We ran r²SCAN on an O atom (bonded to 1 In and 2 Ga; 3.31 Å from the defect) at an O vacancy holding two H (charge +2; as one H on metal and a hydroxyl; the missing O was bonded to 3 Ga; nearest metals Ga at 1.8 Å, Ga at 2.3 Å, Ga at 2.7 Å, Ga at 3.0 Å and Ga at 3.0 Å) in amorphous ternary oxide containing indium and gallium in a mole ratio of 1 to 2 (remark: not checked against measurements; a learned potential made the glass; without the cell's charged background, about 0.2 eV higher per unit of positive charge; with the core hole its sign may differ) and found that its initial-state O 1s binding-energy shift (relative to its element's mean in the defect-free film) is -0.05 eV and its initial-state O 1s binding-energy shift (relative to the same atom without the defect) is -0.09 eV.